Mg substituting for Cu at the Σ5 (310)[001] symmetric tilt grain boundary in θ-CuAl2, solute coverage of 2.2 nm⁻² | PBEsol + Landauer transport (remark: the same calculation in r2SCAN missed its lab check on pure metals' clean boundaries; may include another fault beside the boundary; may not be converged) | specific resistance added to the clean boundary's 0.084 fΩ m² | specific resistance 0.531 fΩ m² | mean electron reflection probability 33.7 % | Landauer conductance per area 0.6341 ×10¹⁵ S/m²
F at the grain boundary of a Σ3 (112)[11̄0] symmetric tilt bicrystal of fcc Cu, solute in place of Cu, solute density per area 3.19 nm⁻² | PBEsol + Landauer transport (remark: the same calculation in r2SCAN missed its lab check on pure metals' clean boundaries; the solute changed the boundary's structure; may not be converged) | specific resistance added to the clean boundary's 0.388 fΩ m² | specific resistance 0.492 fΩ m² | mean electron reflection probability 35.7 % | Landauer conductance per area 0.7257 ×10¹⁵ S/m²
Mg at the (10-13)[1-210] symmetric tilt grain boundary in hcp Ru, substituting for Ru, 4.5 solute atoms per nm² | LAK + Landauer transport (remark: the same calculation in r2SCAN missed its lab check on pure metals' clean boundaries; may not be converged) | specific resistance added to the clean boundary's 0.348 fΩ m² | specific resistance 0.666 fΩ m² | mean electron reflection probability 54.0 % | Landauer conductance per area 0.8106 ×10¹⁵ S/m²
Ti at the Σ9 (114)[1-10] symmetric tilt grain boundary in bcc W, substituting for W, 2.35 solute atoms per nm² | LAK + Landauer transport (remark: the same calculation in r2SCAN missed its lab check on pure metals' clean boundaries; may not be converged) | specific resistance added to the clean boundary's -0.040 fΩ m² | specific resistance 1.50 fΩ m² | mean electron reflection probability 53.4 % | Landauer conductance per area 0.3561 ×10¹⁵ S/m²
Ti-doped Σ5 (210)[001] symmetric tilt grain boundary in fcc Al, solute in place of Al, solute density per area 5.61 nm⁻² | r2SCAN + Landauer transport (remark: this method missed its lab check on pure metals' clean boundaries; the solute changed the boundary's structure; may not be converged) | specific resistance added to the clean boundary's 0.56 fΩ m² | specific resistance 0.996 fΩ m² | mean electron reflection probability 58.5 % | Landauer conductance per area 0.5873 ×10¹⁵ S/m²
Ag at the Σ7(321)[1̄11] symmetric tilt GB in fcc Rh, solute in place of Rh, solute density per area 1.23 nm⁻² | PBEsol + Landauer transport (remark: the same calculation in r2SCAN missed its lab check on pure metals' clean boundaries; may not be converged) | specific resistance added to the clean boundary's 0.008 fΩ m² | specific resistance 0.515 fΩ m² | mean electron reflection probability 54.2 % | Landauer conductance per area 1.052 ×10¹⁵ S/m²
Cu-doped Σ5 (310)[001] symmetric tilt grain boundary in fcc Ir, solute in place of Ir, solute density per area 1.07 nm⁻² | LAK + Landauer transport (remark: the same calculation in r2SCAN missed its lab check on pure metals' clean boundaries; may not be converged) | specific resistance added to the clean boundary's -0.003 fΩ m² | specific resistance 0.817 fΩ m² | mean electron reflection probability 62.2 % | Landauer conductance per area 0.7615 ×10¹⁵ S/m²
symmetric Σ9 (221)[11̄0] tilt boundary with W-for-Ru substitution in RuAl (CsCl prototype), solute coverage of 3.75 nm⁻² | r2SCAN + Landauer transport (remark: this method missed its lab check on pure metals' clean boundaries; may not be converged) | specific resistance added to the clean boundary's 0.856 fΩ m² | specific resistance 1.71 fΩ m² | mean electron reflection probability 70.2 % | Landauer conductance per area 0.4114 ×10¹⁵ S/m²
Ta at the Σ17 [001] (530) STGB in Mo (bcc), solute in place of Mo, solute density per area 3.46 nm⁻² | r2SCAN + Landauer transport (remark: this method missed its lab check on pure metals' clean boundaries; may not be converged) | specific resistance added to the clean boundary's 0.074 fΩ m² | specific resistance 0.934 fΩ m² | mean electron reflection probability 52.8 % | Landauer conductance per area 0.5655 ×10¹⁵ S/m²
symmetric Σ5 [001] tilt grain boundary on the (210) plane of CsCl-type NiAl containing Ru in place of Al, solute coverage of 1.36 nm⁻² | PBEsol + Landauer transport (remark: the same calculation in r2SCAN missed its lab check on pure metals' clean boundaries; may not be converged) | specific resistance added to the clean boundary's 0.141 fΩ m² | specific resistance 0.924 fΩ m² | mean electron reflection probability 48.6 % | Landauer conductance per area 0.5260 ×10¹⁵ S/m²